{"formula": "Ac5Sb4Te", "sg": "No. 71", "xc": "Meep, on r2SCAN+rVV10", "wire-grid polarizer extinction ratio at 193 nm [dB]": 16.0, "TM transmittance of the wire-grid polarizer at 193 nm [%]": 29}
{"formula": "CaAuBi", "sg": "No. 216", "case": "gap: HSE06, wavelength: 193, period: 100, width: 30, height: 150", "xc": "Meep, on r2SCAN", "wire-grid polarizer extinction ratio at 193 nm [dB]": 15.3, "TM transmittance of the wire-grid polarizer at 193 nm [%]": 30}